Simulation summary

Fe6InGa3Al2 in Cm was studied in PBEsol, where its average distance from the Fe site to its 12 nearest neighbors equals 2.621 Å.
Within r2SCAN, monoclinic Co2FeNi6 in C2/m, monoclinic is found to have an average distance from the Fe site to its 12 nearest neighbors of 2.480 Å.
monoclinic FeAu2Ag6 in C2/m, monoclinic was studied in PBEsol, where its average distance from the Fe site to its 12 nearest neighbors equals 2.815 Å.
monoclinic MnCo2Fe8 in C2/m, monoclinic was studied in PBEsol, where its average distance from the Fe site to its 12 nearest neighbors equals 2.541 Å.